| Compound | Symmetry | Case | Theory | Remark | Result |
|---|---|---|---|---|---|
| MgCoNi2C | P4/mmm, #123 | shear strain of +3% between the [100] and [001] directions | GGA-PBE | doubtful: it includes the strain energy of another functional's geometry | energy relative to the unstrained cell 2.621 meV/atom |
| TiZr2Ta5Si4 | Cmm2, #35 | -3% [010] uniaxial strain | PET-MAD-S 1.6 (machine-learned potential) | - | energy relative to the unstrained cell 12.89 meV/atom; uniaxial stress, positive in tension -8.162 GPa |
| Hf3ZrS4Se4 | P3m1, #156 | +2.4% (0001) biaxial strain | PET-OMat-S+D3(BJ) (machine-learned potential) | - | energy relative to the unstrained cell 11.72 meV/atom; mean in-plane stress, positive in tension 3.259 GPa |
| alpha-B6O | - | -4.5% uniaxial deformation along [0001], cell otherwise fixed | MACE-MPA-0 (machine-learned potential) | - | energy relative to the unstrained cell 22.89 meV/atom; uniaxial stress, positive in tension -23.28 GPa |